Formula, Symmetry, Theory, Result
PuCr₂CuO₈, Cmmm, r2SCAN+U, Cu 3d electron count per atom (filled states) 9.1; band center ε_3d − EF of occupied Cu states -3.42 eV; Cr 3d electron count per atom (filled states) 4.0; band center ε_3d − EF of occupied Cr states -3.22 eV; Pu 6d electron count per atom (filled states) 1.5; band center ε_6d − EF of occupied Pu states -4.78 eV
NiSc₅Te₂, Pbam, r2SCAN, Sc 3d electron count per atom (filled states) 2.0; band center ε_3d − EF of occupied Sc states -1.77 eV; Ni 3d electron count per atom (filled states) 8.8; band center ε_3d − EF of occupied Ni states -2.61 eV; Te 5s electron count per atom (filled states) 1.7; band center ε_5s − EF of occupied Te states -13.08 eV
FePSe, Pmn2₁, r2SCAN, Fe 3d electron count per atom (filled states) 6.9; band center ε_3d − EF of occupied Fe states -2.34 eV; P 3p electron count per atom (filled states) 3.4; band center ε_3p − EF of occupied P states -4.13 eV; Se 4p electron count per atom (filled states) 4.3; band center ε_4p − EF of occupied Se states -4.75 eV
Ga₄CoTi₅, P4/mmm, r2SCAN, Ga 4p electron count per atom (filled states) 2.4; band center ε_4p − EF of occupied Ga states -3.21 eV